Computed values

At the r2SCAN+U level, Ca4 O9 U2 in #165 shows an avg. Bader charge (Ca) of 1.59 e, an avg. Bader charge (U) of 2.77 e and an avg. Bader charge (O) of -1.32 e.
According to DFT-r2SCAN, Ag3Mn3TiS8 in R-3m has an avg. Bader charge (Ag) of 0.55 e, an avg. Bader charge (Mn) of 1.33 e, an avg. Bader charge (Ti) of 1.89 e and an avg. Bader charge (S) of -0.94 e.
At the r2SCAN+rVV10 level, SnSbTe4 in C2/m shows an avg. Bader charge (Sn) of 0.72 e, an avg. Bader charge (Sb) of 0.51 e and an avg. Bader charge (Te) of -0.31 e.
At the DFT-r2SCAN level, Al1 Co6 Ge1 in #123 shows an avg. Bader charge (Co) of -0.29 e, an avg. Bader charge (Al) of 1.87 e and an avg. Bader charge (Ge) of -0.10 e.
According to r2SCAN+U, rhombohedral Fe-I boracite (Fe3B7O13I) has an avg. Bader charge (Fe) of 1.46 e, an avg. Bader charge (B) of 2.44 e, an avg. Bader charge (O) of -1.60 e and an avg. Bader charge (I) of -0.57 e.
At the DFT-r2SCAN level, Ca1 Ir2 O9 Sr3 in #14 shows an avg. Bader charge (Sr) of 1.63 e, an avg. Bader charge (Ca) of 1.55 e, an avg. Bader charge (Ir) of 2.02 e and an avg. Bader charge (O) of -1.16 e.
According to DFT-r2SCAN, Fe4 Ga1 Sb12 in #204 has an avg. Bader charge (Fe) of 0.07 e, an avg. Bader charge (Ga) of 0.32 e and an avg. Bader charge (Sb) of -0.05 e.
According to DFT-r2SCAN, Co1 Mg2 Ru1 Sb2 in #72 has an avg. Bader charge (Mg) of 1.59 e, an avg. Bader charge (Co) of -0.48 e, an avg. Bader charge (Ru) of -1.07 e and an avg. Bader charge (Sb) of -0.81 e.